Q: What does HISS give for SrCuMnSe3 (P2_1/m, No. 11)?
A: The net magnetization is 0.67 μB/atom.

Task: estimate the DFT-HSE06 result for a 2D slab of H2CoO2 (P-3m1, No. 164) (N = 2 layers).
Answer: net magnetization 0.60 μB/atom

Q: What does DFT-r2SCAN give for RuCoCuAl (F-43m)?
A: The net magnetization is 0.52 μB/atom.

Task: estimate the DFT-r2SCAN result for Ti6TaCo5 (Immm, No. 71).
Answer: net magnetization 0.23 μB/atom